Task: estimate the PBE+D3(BJ) result for neutral tungsten on the molybdenum site (W<sub>Mo</sub>) (site 2 of 3) in ordered W<sub>0.25</sub>Mo<sub>0.75</sub>S<sub>1.5</sub>Se<sub>0.5</sub> (P3m1) (36-atom cell, from the pure elements).
Answer: E<sub>form</sub> 0.3 eV

Task: estimate the MACE-MPA-0 (machine-learned potential) result for a neutral antimony monovacancy (V<sub>Sb</sub>) (site 4 of 6) in Ga<sub>5</sub>AlSb<sub>6</sub> (P3m1) (36-atom cell, from the pure elements).
Answer: E<sub>form</sub> 2.4 eV

Q: What does r2SCAN+SOC give for neutral tantalum on the tungsten site (Ta<sub>W</sub>) in TaWSi<sub>4</sub> (Cmmm) (36-atom cell, from the pure elements) (remark: doubtful: it includes the strain energy of another functional's geometry)?
A: The E<sub>form</sub> is -0.3 eV.

Q: What does LDA give for a neutral antimony monovacancy (V<sub>Sb</sub>) (next to 1 Se and 5 Te) in a sheet of ordered BiSbSe<sub>1.5</sub>Te<sub>1.5</sub> (20-atom cell, from the pure elements) (remark: doubtful: it includes the strain energy of another functional's geometry)?
A: The E<sub>form</sub> is 2.1 eV.

Q: What does MACE-MPA-0 (machine-learned potential) give for a neutral interstitial oxygen atom (O<sub>i</sub>) in HfNbCN (R3m) (28-atom cell, from the pure elements)?
A: The E<sub>form</sub> is 0.1 eV.

Q: What does PBE give for neutral titanium on the vanadium site (Ti<sub>V</sub>) in Ti<sub>3</sub>V<sub>2</sub>Si<sub>3</sub> (P6<sub>3</sub>/mcm) (32-atom cell, from the pure elements) (remark: doubtful: it includes the strain energy of another functional's geometry)?
A: The E<sub>form</sub> is 0.0 eV.

Task: estimate the PET-MAD-S 1.6 (machine-learned potential) result for a neutral lead monovacancy (V<sub>Pb</sub>) in Na<sub>2</sub>CdPb (F-43m) (32-atom cell, from the pure elements).
Answer: E<sub>form</sub> 1.6 eV

Task: estimate the PBE result for a neutral silicon monovacancy (V<sub>Si</sub>) in ditantalum silicide (Ta<sub>2</sub>Si) (I4/mcm) (24-atom cell, Si-rich) (remark: doubtful: it includes the strain energy of another functional's geometry).
Answer: E<sub>form</sub> 2.9 eV

Task: estimate the PBE+D3(BJ) result for a neutral selenium monovacancy (V<sub>Se</sub>) in ordered HfS<sub>1.5</sub>Se<sub>0.5</sub> (P3m1) (24-atom cell, from the pure elements) (remark: doubtful).
Answer: E<sub>form</sub> 3.7 eV

Task: estimate the PBEsol result for a neutral ruthenium monovacancy (V<sub>Ru</sub>) in RuNiAl<sub>3</sub> (I4mm) (25-atom cell, from the pure elements).
Answer: E<sub>form</sub> 2.1 eV

Q: What does rSCAN give for neutral tin on the cobalt site (Sn<sub>Co</sub>) in Ru<sub>2</sub>CoSn (Fm-3m) (32-atom cell, from the pure elements) (remark: doubtful: it includes the strain energy of another functional's geometry)?
A: The E<sub>form</sub> is 0.0 eV.

Task: estimate the vdW-DF-C09 result for a neutral As-on-P antisite in Al4SbPAs2 (Pm) (32-atom cell, from the pure elements) (remark: doubtful: it includes the strain energy of another functional's geometry).
Answer: E<sub>form</sub> 0.2 eV

Q: What does LDA give for a neutral hafnium monovacancy (V<sub>Hf</sub>) in ordered Hf<sub>0.5</sub>Ti<sub>0.5</sub>O<sub>2</sub> (P2<sub>1</sub>/m) (24-atom cell, from the pure elements) (remark: doubtful: it includes the strain energy of another functional's geometry)?
A: The E<sub>form</sub> is 14.2 eV.

Task: estimate the PBE+D3 result for neutral tellurium on the zinc site (Te<sub>Zn</sub>) (site 1 of 3) in ordered Hg<sub>0.25</sub>Zn<sub>0.75</sub>Te (P3m1) (32-atom cell, from the pure elements).
Answer: E<sub>form</sub> 2.3 eV

Q: What does r²SCAN give for a neutral oxygen monovacancy (V<sub>O</sub>) (next to 3 Mg and 3 Zn) in Mg<sub>5</sub>Zn<sub>2</sub>O<sub>7</sub> (C2/m) (56-atom cell, from the pure elements)?
A: The E<sub>form</sub> is 5.7 eV.

Task: estimate the r²SCAN result for a neutral oxygen monovacancy (V<sub>O</sub>) (site 2 of 5) in ordered Mg<sub>0.2</sub>Zn<sub>0.8</sub>O (Cm) (30-atom cell, from the pure elements) (remark: doubtful: it includes the strain energy of another functional's geometry).
Answer: E<sub>form</sub> 5.3 eV